DFT results

4H-SiC (space group P63mc), vacancy on C's site, 4H polytype, hexagonal (h) C site, charge +2 by PBEsol (partly with r2SCAN force constants) + T-matrix (remark: not checked against measurements; the defect's scattering is probably a little low; a weak resonance can come from the cell's size; from a small supercell, whose images affect the defect strongly; a lower structure may have been missed; this charge state may not be the stable one) → ν$_{res}$ for phonon scattering 5.3 THz